Simulation summary

formula  symmetry  case  theory  remark  result
lead zirconate titanate 50/50  R3m, No. 160  Au$_\text{Zr}$ defect  r²SCAN  this charge state isn't settled  Au–O nearest-neighbour bond length for charge +3 1.99 Å; Au dopant offset from the lattice site at q = +3 0.24 Å
magnesium aluminium oxide spinel  Fd$\bar{3}$m, No. 227  Au$_\text{Mg}$ defect  DD-RSH-CAM  -  Au–O nearest-neighbour bond length for charge +3 1.90 Å; Au dopant offset from the lattice site at q = +3 0.63 Å; Au–O nearest-neighbour bond length for charge +2 1.89 Å; Au dopant offset from the lattice site at q = +2 0.61 Å; Au–O nearest-neighbour bond length for charge +1 2.01 Å; Au dopant offset from the lattice site at q = +1 0.16 Å